{"compound": "2H-MoS2", "space_group": "P63/mmc", "system": "Hf on Mo's site", "method": "r2SCAN+rVV10 with HSE06 band edges", "remark": "spin-orbit coupling matters here, and is left out; less sure for a partly filled d or f shell", "(0/-) level relative to the valence band maximum [eV]": 0.38, "(0/-) level's depth below the conduction band minimum [eV]": 1.10, "(-/2-) level relative to the valence band maximum [eV]": 0.79, "(-/2-) level's depth below the conduction band minimum [eV]": 0.68}
{"compound": "attack of aqueous F⁻, accompanied by NH4⁺, on SiO2 (modeled by the Si(OH)3-OSiH3 cluster) with rupture of the Si–O bond", "system": "microsolvated by 3 additional H2O, c(preassociated etchant) = 1 mol/L, associative path", "method": "LC-ωPBE-D3(BJ)/SMD//B3LYP-D4", "remark": "this method missed its lab check", "ΔG‡(25 °C, largest rise from reactants or any earlier minimum) [kJ mol⁻¹]": 68.1, "log₁₀(k_TST/s⁻¹) per bond (25 °C, [preassociated etchant] = 1 M)": 0.9}
{"compound": "surface reaction MoOF4(ads) + BH2(ads) → MoOF3(ads) + BH2F(ads) on Mo(110)", "method": "r2SCAN+rVV10//rev-vdW-DF2", "remark": "this method puts whole depositions too far uphill", "ΔE_r (each adsorbed species calculated separately) [eV]": -0.16}
{"compound": "a-InGaZnO4 (low density, 4.75 g/cc)", "system": "Zn atom (neighbours O at 1.82, 2.00, 2.02 and 2.04 Å; nearest metal In at 2.77 Å), no defects, quench #5", "method": "r2SCAN", "remark": "not checked against measurements; a learned potential made the glass", "initial-state chemical shift of the Zn 1s binding energy from its mean in the defect-free film [eV]": 0.16}
{"compound": "an isolated pair of neutral Al and Tl atoms", "system": "lowest electronic state found, relative to the separate atoms", "method": "scalar-relativistic CCSD(T)", "remark": "not checked against measurements", "interatomic potential at 0.6 Å [eV]": 872.9, "interatomic potential at 0.7 Å [eV]": 525.5, "interatomic potential at 0.8 Å [eV]": 332.5, "interatomic potential at 0.9 Å [eV]": 212.3}
{"compound": "bare MgO(100)", "system": "reaction MgCl2* + NH3(g) → MgCl2(NH3)* at a top Mg atom (originally bonded to 5 O), 1.41 nm² cell", "method": "ωB97M-V//r2SCAN+rVV10", "remark": "not checked against measurements; a state may be metastable", "reaction energy ΔE for taking up the ligand [eV]": -0.85}
{"compound": "reaction cyclo[CH(CH(CH3)2)CH2CH2CH(CH3)CH2CH2]* → cyclo[C(CH(CH3)2)CH2CH2CH(CH3)CH2CH2]* + H* on Ru(10-11)", "method": "rev-vdW-DF2", "remark": "this method missed its lab check; a lower path, on which other bonds change too, may exist", "activation barrier relative to the adsorbed reactant [eV]": 1.28, "transition-state energy relative to the gas-phase reactant [eV]": 0.04}
{"compound": "isolated system of one neutral hydrogen atom and one neutral rhodium atom", "system": "lowest electronic state found, relative to the separated-atom limit", "method": "scalar-relativistic CCSD(T)", "remark": "not checked against measurements", "interatomic potential at 1.2 Å [eV]": -1.355, "interatomic potential at 1.3 Å [eV]": -2.327}
{"compound": "SiClCH2CHCH2* ⟶ SiCH2CHCH2* + Cl* at the Si-terminated (011) facet of IrSi (lattice constants b < a < c)", "method": "rev-vdW-DF2", "remark": "this method missed its lab check; the saddle has no imaginary mode on a rigid slab", "activation barrier relative to the adsorbed reactant [eV]": 0.42}
{"compound": "beta-Si3N4 (0001) surface bearing 6.0 NH2 and 6.0 NH per nm²", "system": "etch step (*N)Si(OH)3 + HCOOH(g) → *NH + Si(OCHO)(OH)3(g) (HCOOH breaking the last Si-N back bond; once the site has reacted with 2 H2O), 1.50 nm² supercell", "method": "rev-vdW-DF2//r2SCAN+rVV10", "remark": "r2SCAN+rVV10 missed its lab check on barriers", "ΔE‡ relative to the adsorbed state [eV]": 1.59, "energy of the TS referenced to the separated reactants [eV]": 0.73, "barrier for the reverse step, starting from the adsorbed products [eV]": 1.86}
{"compound": "amorphous MoO3 with 4.1 OH/nm² (model of the native oxide on Mo)", "system": "butanethiol adsorbed, surface cell area 1.46 nm²", "method": "r2SCAN+rVV10", "remark": "one patch of a glass that a learned potential made", "d_min(S_molecule–H_surface) [Å]": 2.07, "net molecular charge in the adsorbed state (Bader partitioning) [e]": 0.14}
{"compound": "amorphous In-Ga-Zn oxide (In:Ga:Zn = 1:3:2)", "system": "O atom (neighbours Ga at 1.83 Å (which has 4 O), Ga at 1.84 Å (4 O)), defect-free, quenched sample 3", "method": "r2SCAN", "remark": "not checked against measurements; a learned potential made the glass", "initial-state chemical shift of the O 1s binding energy from its mean in the defect-free film [eV]": -0.43}